Task: estimate the DFT-PBEsol result for K6OTe2 (space group #164).
Answer: C13 11.67 GPa, C33 29.88 GPa, C44 10.95 GPa, isotropic Poisson ratio (VRH) 0.243, polycrystalline longitudinal sound velocity 3.341 km/s and polycrystalline transverse sound velocity 1.947 km/s

Q: What does DFT-PBEsol give for tricalcium aluminate (space group #139)?
A: The C13 is 64.25 GPa, the C33 is 266.9 GPa, the C44 is 74.74 GPa and the isotropic Poisson ratio (VRH) is 0.278.

Task: estimate the HISS result for Sr2EuAl (space group #99).
Answer: C13 11.46 GPa, C33 25.02 GPa, C44 14.84 GPa, highest spin magnetic moment among all atomic sites 7.063 Bohr magnetons, isotropic Poisson ratio (VRH) 0.192 and polycrystalline longitudinal sound velocity 3.189 km/s

Task: estimate the DFT (LDA) result for NiTa (space group P4/nmm).
Answer: C13 193.2 GPa, C33 359.7 GPa, C44 111.3 GPa, isotropic Poisson ratio (VRH) 0.342, polycrystalline longitudinal sound velocity 4.983 km/s and polycrystalline transverse sound velocity 2.441 km/s

Task: estimate the HISS+SOC result for CdInAlTe4 (space group #82).
Answer: C13 23.84 GPa, C33 42.74 GPa, C44 23.87 GPa, isotropic Poisson ratio (VRH) 0.261, polycrystalline longitudinal sound velocity 3.075 km/s and polycrystalline transverse sound velocity 1.748 km/s

Task: estimate the DFT-PBEsol result for SrPdCuZn (space group R3m).
Answer: C13 23.44 GPa, C33 82.49 GPa, C44 15.05 GPa, intraband plasma frequency ω_p (isotropic average) 5.474 eV, basal-plane Drude plasma energy ħω_p 6.227 eV and ⟨ρλ⟩ (orientational average) 12.79 10⁻¹⁶ Ω m²

Task: estimate the DFT-PBEsol result for Mg3ZnSe4 (space group #166).
Answer: C13 39.56 GPa, C33 127.9 GPa, C44 40.71 GPa, isotropic Poisson ratio (VRH) 0.252, polycrystalline longitudinal sound velocity 5.095 km/s and polycrystalline transverse sound velocity 2.935 km/s

Task: estimate the DFT-PBEsol result for Zr2SnN (space group #160).
Answer: C13 103.0 GPa, C33 268.2 GPa, C44 90.96 GPa, intraband plasma frequency ω_p (isotropic average) 5.114 eV, basal-plane Drude plasma energy ħω_p 5.797 eV and Drude plasma energy ħω_p along the c axis 3.355 eV

Q: What does DFT-PBEsol give for AuTaO3 (space group #167)?
A: The C13 is 192.1 GPa, the C33 is 283.7 GPa, the C44 is 87.98 GPa, the isotropic Poisson ratio (VRH) is 0.374, the polycrystalline longitudinal sound velocity is 5.115 km/s and the polycrystalline transverse sound velocity is 2.292 km/s.

Q: What does HISS give for La2AsTe (space group #123)?
A: The C13 is 19.40 GPa, the C33 is 164.2 GPa, the C44 is 24.65 GPa, the isotropic Poisson ratio (VRH) is 0.259, the polycrystalline longitudinal sound velocity is 4.356 km/s and the polycrystalline transverse sound velocity is 2.483 km/s.

Task: estimate the WC result for Na2AlGaTe4 (space group I-42m).
Answer: C13 11.27 GPa, C33 77.24 GPa, C44 12.32 GPa and isotropic Poisson ratio (VRH) 0.323

Task: estimate the DFT-PBEsol result for La2SnTe (space group #166).
Answer: C13 43.09 GPa, C33 71.90 GPa, C44 45.89 GPa, isotropic Poisson ratio (VRH) 0.295, polycrystalline longitudinal sound velocity 3.649 km/s and polycrystalline transverse sound velocity 1.966 km/s